Computed values

| crystal | space group | theory | lowest optical phonon at the zone centre (negative if imaginary) [cm⁻¹] |
|---|---|---|---|
| AlCuAuZr | F$\bar{4}$3m | r2SCAN | 101.6 |